First-principles data

DFT-r2SCAN run on CsKCl2 in R-3m, at 2 GPa finished: volume = 33.2 A^3/atom
rev-vdW-DF2 run on CoPt2NiSi4 in Pm, -3% biaxial strain in the (010) plane, other dimensions held finished: energy relative to the unstrained structure = 32.83 meV per atom, mean in-plane stress σ_∥ (positive = tensile) = -13.95 GPa
DFT-PBE run on orthorhombic Pd2Ni3 in #71, FM finished: mean density of states in a window of roughly ±0.4 eV centred on E_F = 1.498 states/eV per atom, degree of spin polarisation around E_F = -66.83 %, largest local magnetic moment (spin contribution) = 0.827 μ_B
DFT-PBE run on orthorhombic Ga3P2As in #44, uniaxial strain ε = +2.4% along [001] finished: m_e* = 0.06 m₀